First-principles data

compound & symmetry & case & theory & remark & ΔM_tot per vacancy [Bohr magnetons] \\
\hline
MgCdSe2 & P-4m2 & neutral vacancy on the cadmium sublattice & r2SCAN meta-GGA & - & 0.00 \\
EuMn7O12 & Im-3 & neutral vacancy on the oxygen sublattice & r2SCAN meta-GGA & - & 2.01 \\
NaLa2RuO6 & P2_1/c & neutral vacancy on the oxygen sublattice & r2SCAN meta-GGA & - & 1.98 \\
CuMg2IrO6 & P21/c & neutral O vacancy & r2SCAN meta-GGA & - & 0.67 \\
LuYO3 & P63/mmc & neutral O vacancy & r2SCAN meta-GGA & - & 0.00 \\
ErCuW2O8 & P2/c & neutral vacancy on the oxygen sublattice & r2SCAN meta-GGA & 4f moments left out & 0.00 \\
CaCu3Ga2Sb2O12 & Pn-3 & neutral O vacancy & r2SCAN meta-GGA & - & 0.00 \\
LaAuSb2 & P4/nmm & neutral vacancy on the lanthanum sublattice & r2SCAN meta-GGA & - & 0.00 \\